Within LDA, a (001)-oriented VMo₂ surface (space group I4/mmm) (13.8 Å thin film) (remark: doubtful: it includes the strain energy of another functional's geometry) is found to have a surface energy γ of 4.06 J/m^2.
Within PBEsol, the (110) surface of Cs2AgFeCl6 (space group Fm-3m) (7.1 Å film) (remark: not the ground state) is found to have an IP of 5.85 eV.
Within TM, a (010)-oriented ScInAlN₃ surface (space group C2/c) (9.3 Å thin film) is found to have a workfunction of 4.85 eV.
Within MS-B86bl, Ba₂SrSnO (space group P4/mmm) (remark: doubtful: the cell and its end members may not have kept one structure) is found to have a ΔE_mix vs. Pm3̄m Ba₃SnO and Pm3̄m Sr₃SnO of 16.58 meV/atom.